Q: What does M08-SO give for gamma-MoCuO$_{4}$ [#2] (remark: doubtful: the run may have ended in a false, metastable or unconverged electronic or spin state)?
A: The calculated largest gap near E$_{F}$ is 7.013 eV and the calculated energy gap between occupied and unoccupied states is 7.013 eV.

Task: estimate the HSE06 result for a neutral H interstitial in ZnO (zinc oxide) [#156] (30-site supercell).
Answer: calculated largest gap near E$_{F}$ 1.960 eV and calculated energy gap between occupied and unoccupied states 0.000 eV
In experiments on undoped ZnO (phase not stated), the band gap is 3.37 eV (direct, bulk, approximate).